Computed values

TiCrSn₄ (P6₂22, No. 180)
functional: r²SCAN
crystal density: 7.27 g/cm³
atomization energy per atom: 3.54 eV per atom
density of states at the Fermi energy: 0.585 per eV per atom

Co₂Sb₂O₅ (C2/c, No. 15)
functional: r²SCAN+U+rVV10
crystal density: 4.64 g/cm³
E_hull (compound itself excluded from the hull): 92 meV atom⁻¹

SnO₂ (I4̄2d, No. 122)
functional: r²SCAN+U
crystal density: 3.73 g/cm³
lab value: SnO2 (cassiterite, P42/mnm): density 6.8 g/cm³ (natural mineral, specific gravity)

CsSrBi (Pnma, No. 62)
functional: r²SCAN+rVV10
crystal density: 5.25 g/cm³
E_hull (compound itself excluded from the hull): -44 meV atom⁻¹
atomization energy per atom: 2.66 eV per atom

La₄Mn₃AlSi₄B₁₂ (C222, No. 21)
functional: r²SCAN
crystal density: 5.02 g/cm³
E_hull (compound itself excluded from the hull): 23 meV atom⁻¹
atomization energy per atom: 5.68 eV per atom
density of states at the Fermi energy: 0.26 per eV per atom

Sn₃S₅ (C2/m, No. 12)
functional: r²SCAN+rVV10
crystal density: 4.41 g/cm³
E_hull (compound itself excluded from the hull): 19 meV atom⁻¹
atomization energy per atom: 3.73 eV per atom

FeNi4Ga6 (Immm)
functional: r²SCAN
crystal density: 8.41 g/cm³
E_hull (compound itself excluded from the hull): 95 meV atom⁻¹
atomization energy per atom: 3.96 eV per atom
density of states at the Fermi energy: 0.31 per eV per atom

Fe₃Al₂Si₄ (Cmcm, No. 63)
functional: r²SCAN
crystal density: 5.06 g/cm³
E_hull (compound itself excluded from the hull): 26 meV atom⁻¹
atomization energy per atom: 4.68 eV per atom
density of states at the Fermi energy: 0.17 per eV per atom

FeSc3O6 (Ibca)
functional: r²SCAN+U
crystal density: 4.12 g/cm³
E_hull (compound itself excluded from the hull): 31 meV atom⁻¹

SrCaMoO5 (P21)
functional: r²SCAN
crystal density: 4.51 g/cm³
E_hull (compound itself excluded from the hull): 95 meV atom⁻¹
atomization energy per atom: 5.75 eV per atom

NiAl₃Ge (R3m, No. 160)
functional: r²SCAN
crystal density: 4.27 g/cm³
atomization energy per atom: 4.18 eV per atom
density of states at the Fermi energy: 0.181 per eV per atom

Mg₂Sc₂Te₅ (Cm, No. 8)
functional: r²SCAN+rVV10
crystal density: 4.91 g/cm³
E_hull (compound itself excluded from the hull): 20 meV atom⁻¹
atomization energy per atom: 3.97 eV per atom

La₁₂Ni₆Au (Im3̄, No. 204)
functional: r²SCAN
crystal density: 7.15 g/cm³
E_hull (compound itself excluded from the hull): 4 meV atom⁻¹
atomization energy per atom: 4.42 eV per atom
density of states at the Fermi energy: 0.82 per eV per atom

SrCr₃Si (Pmmn, No. 59)
functional: r²SCAN
crystal density: 4.81 g/cm³
E_hull (compound itself excluded from the hull): 43 meV atom⁻¹
atomization energy per atom: 3.56 eV per atom
density of states at the Fermi energy: 0.15 per eV per atom

SnGe (F-43m)
functional: r²SCAN
crystal density: 5.52 g/cm³
atomization energy per atom: 3.54 eV per atom
density of states at the Fermi energy: 0.003 per eV per atom

CsAs₂Cl₇ (Pnma, No. 62)
functional: r²SCAN
crystal density: 2.72 g/cm³
atomization energy per atom: 2.68 eV per atom

Bi2Ni2S5 (C2/m)
functional: r²SCAN+rVV10
crystal density: 6.44 g/cm³
E_hull (compound itself excluded from the hull): 56 meV atom⁻¹
atomization energy per atom: 3.79 eV per atom

LuVBi₂ (I4mm, No. 107)
functional: r²SCAN+rVV10
crystal density: 10.26 g/cm³
E_hull (compound itself excluded from the hull): 30 meV atom⁻¹
atomization energy per atom: 4.11 eV per atom
density of states at the Fermi energy: 0.26 per eV per atom

Ti6MnGe (Cmc21)
functional: r²SCAN
crystal density: 5.19 g/cm³
E_hull (compound itself excluded from the hull): 82 meV atom⁻¹
atomization energy per atom: 4.60 eV per atom
density of states at the Fermi energy: 0.73 per eV per atom

CuHgO₂ (P2₁/c, No. 14)
functional: r²SCAN+U
crystal density: 9.47 g/cm³
E_hull (compound itself excluded from the hull): 42 meV atom⁻¹

BaMgP₂ (Pnma, No. 62)
functional: r²SCAN+rVV10
crystal density: 3.59 g/cm³
E_hull (compound itself excluded from the hull): 127 meV atom⁻¹
atomization energy per atom: 3.75 eV per atom

RbNbO₃ (P4mm, No. 99)
functional: r²SCAN
crystal density: 4.63 g/cm³
E_hull (compound itself excluded from the hull): 20 meV atom⁻¹
atomization energy per atom: 5.83 eV per atom

Ti₂MoAs₅ (Cm, No. 8)
functional: r²SCAN+rVV10
crystal density: 6.77 g/cm³
E_hull (compound itself excluded from the hull): 44 meV atom⁻¹
atomization energy per atom: 4.52 eV per atom
density of states at the Fermi energy: 0.22 per eV per atom

SrCuC (P1, No. 1)
functional: r²SCAN
crystal density: 5.08 g/cm³
E_hull (compound itself excluded from the hull): 39 meV atom⁻¹
atomization energy per atom: 4.52 eV per atom
density of states at the Fermi energy: 0.19 per eV per atom

MgMo₃O₆ (Pc, No. 7)
functional: r²SCAN+U
crystal density: 5.87 g/cm³
E_hull (compound itself excluded from the hull): 57 meV atom⁻¹

Cu2SnPS4F (P212121)
functional: r²SCAN+rVV10
crystal density: 4.18 g/cm³
E_hull (compound itself excluded from the hull): 37 meV atom⁻¹
atomization energy per atom: 3.87 eV per atom

Fe₂Pd₄SeS₃ (Cm, No. 8)
functional: r²SCAN
crystal density: 7.67 g/cm³
atomization energy per atom: 4.01 eV per atom
density of states at the Fermi energy: 0.239 per eV per atom

Cd₃Cr₉TeS₁₅ (P1, No. 1)
functional: r²SCAN
crystal density: 4.28 g/cm³
E_hull (compound itself excluded from the hull): 38 meV atom⁻¹
atomization energy per atom: 3.85 eV per atom

Mn₃Pd (Pmmn, No. 59)
functional: r²SCAN
crystal density: 7.65 g/cm³
E_hull (compound itself excluded from the hull): -13 meV atom⁻¹
atomization energy per atom: 3.73 eV per atom
density of states at the Fermi energy: 0.32 per eV per atom

TiGeRuO₆ (Pc, No. 7)
functional: r²SCAN
crystal density: 5.80 g/cm³
E_hull (compound itself excluded from the hull): 18 meV atom⁻¹
atomization energy per atom: 5.64 eV per atom

CdGa₂O₂ (P2₁/c, No. 14)
functional: r²SCAN+rVV10
crystal density: 6.00 g/cm³
E_hull (compound itself excluded from the hull): 23 meV atom⁻¹
atomization energy per atom: 4.03 eV per atom
density of states at the Fermi energy: 0.07 per eV per atom

Zn2HfGeO6 (P42/mcm)
functional: r²SCAN
crystal density: 6.95 g/cm³
E_hull (compound itself excluded from the hull): 286 meV atom⁻¹
atomization energy per atom: 5.10 eV per atom